Calculated properties

1. HgBiO3 (space group R3, no. 146): Boltzmann equation in r²SCAN mean relative spectral width of the phonon modes at room temperature from Boltzmann transport theory at the r²SCAN level 14.50 %
2. GaLaTe2 (space group P21/m, no. 11): Boltzmann equation in r²SCAN mean relative spectral width of the phonon modes at room temperature from Boltzmann transport theory at the r²SCAN level 11.50 %
3. Y2SiTe (space group I41/amd), temperature: 300, grain: 50: Boltzmann equation in r²SCAN mean relative spectral width of the phonon modes at room temperature from Boltzmann transport theory at the r²SCAN level 0.85 %, relative coherence contribution to the lattice thermal conductivity at room temperature (BTE, r2SCAN) 1.30 %
4. MoSc3N4 (space group P-1, no. 2), temperature: 300, grain: 20: Boltzmann equation in r²SCAN mean relative spectral width of the phonon modes at room temperature from Boltzmann transport theory at the r²SCAN level 0.70 %
5. ZnMg14SrO16 (space group P4/mmm, no. 123): Boltzmann equation in r²SCAN mean relative spectral width of the phonon modes at room temperature from Boltzmann transport theory at the r²SCAN level 9.85 %
6. Pd2CoF9 (space group P-3, no. 147), temperature: 300: Boltzmann equation in r²SCAN mean relative spectral width of the phonon modes at room temperature from Boltzmann transport theory at the r²SCAN level 2.40 %
7. OsKF6 (space group R-3, no. 148): Boltzmann equation in r²SCAN mean relative spectral width of the phonon modes at room temperature from Boltzmann transport theory at the r²SCAN level 13.00 %
8. MoTiN2 (space group P63/mmc, no. 194), temperature: 300: Boltzmann equation in r²SCAN mean relative spectral width of the phonon modes at room temperature from Boltzmann transport theory at the r²SCAN level 2.89 %, relative coherence contribution to the lattice thermal conductivity at room temperature (BTE, r2SCAN) 4.36 %
9. AgGdTe2 (space group P-421m, no. 113), temperature: 300, grain: 20: Boltzmann equation in r²SCAN mean relative spectral width of the phonon modes at room temperature from Boltzmann transport theory at the r²SCAN level 5.97 %, relative coherence contribution to the lattice thermal conductivity at room temperature (BTE, r2SCAN) 15.84 %
10. ZnHgMg14O16 (space group P4/mmm, no. 123): Boltzmann equation in r²SCAN mean relative spectral width of the phonon modes at room temperature from Boltzmann transport theory at the r²SCAN level 1.74 %, average lattice thermal conductivity at room temperature from the Boltzmann transport equation with r2SCAN 7.49 W m⁻¹ K⁻¹, r²SCAN κ_l,avg at room temperature and grain size d = 20 nm 3.83 W m⁻¹ K⁻¹
11. CaB2C6 (space group P6/mmm, no. 191), temperature: 300: Boltzmann equation in r²SCAN+rVV10 mean relative spectral width of the phonon modes at room temperature from Boltzmann transport theory at the r²SCAN level 1.00 %, relative coherence contribution to the lattice thermal conductivity at room temperature (BTE, r2SCAN) 1.00 %
12. stannite Ag2CdGeSe4 (space group I-42m): Boltzmann equation in r²SCAN mean relative spectral width of the phonon modes at room temperature from Boltzmann transport theory at the r²SCAN level 8.60 %
13. Ba2InO3F (space group P4/nmm): Boltzmann equation in r²SCAN mean relative spectral width of the phonon modes at room temperature from Boltzmann transport theory at the r²SCAN level 8.93 %
14. Pb2Te3 (space group C2/c, no. 15): Boltzmann equation in r²SCAN+rVV10 mean relative spectral width of the phonon modes at room temperature from Boltzmann transport theory at the r²SCAN level 11.04 %
15. AlCu2Se3 (space group Cc, no. 9): Boltzmann equation in r²SCAN mean relative spectral width of the phonon modes at room temperature from Boltzmann transport theory at the r²SCAN level 1.39 %
16. Ca5ZnO6 (space group C2/m): Boltzmann equation in r²SCAN mean relative spectral width of the phonon modes at room temperature from Boltzmann transport theory at the r²SCAN level 22.36 %
17. Heusler AlVCo2, temperature: 300: Boltzmann equation in r²SCAN mean relative spectral width of the phonon modes at room temperature from Boltzmann transport theory at the r²SCAN level 0.30 %, relative coherence contribution to the lattice thermal conductivity at room temperature (BTE, r2SCAN) 1.00 %
18. Sb2AsS2 (space group C2/m, no. 12): Boltzmann equation in r²SCAN+rVV10 mean relative spectral width of the phonon modes at room temperature from Boltzmann transport theory at the r²SCAN level 10.79 %
19. galenobismutite (Bi2PbS4): Boltzmann equation in r²SCAN+rVV10 mean relative spectral width of the phonon modes at room temperature from Boltzmann transport theory at the r²SCAN level 8.10 %
20. Sn3Te4 (space group R-3m, no. 166): Boltzmann equation in r²SCAN+rVV10 mean relative spectral width of the phonon modes at room temperature from Boltzmann transport theory at the r²SCAN level 1.94 %
21. W5N6 (space group P63/mcm), temperature: 300, grain: 20: Boltzmann equation in r²SCAN mean relative spectral width of the phonon modes at room temperature from Boltzmann transport theory at the r²SCAN level 0.77 %, relative coherence contribution to the lattice thermal conductivity at room temperature (BTE, r2SCAN) 3.00 %
22. CdHgTeS (space group R3m, no. 160): Boltzmann equation in r²SCAN+rVV10 mean relative spectral width of the phonon modes at room temperature from Boltzmann transport theory at the r²SCAN level 10.09 %
23. SmLiSe2 (space group R-3m, no. 166): Boltzmann equation in r²SCAN mean relative spectral width of the phonon modes at room temperature from Boltzmann transport theory at the r²SCAN level 16.80 %
24. BiN9 (space group P-1, no. 2): Boltzmann equation in r²SCAN+rVV10 mean relative spectral width of the phonon modes at room temperature from Boltzmann transport theory at the r²SCAN level 17.94 %